Calculated properties

Co₂NiPd₃ [P3m1] by MACE-MPA-0 (machine-learned potential) -> bulk modulus 166 GPa
HfTi₂Zn₃ [P4/mmm] by DFT-r2SCAN -> bulk modulus 124 GPa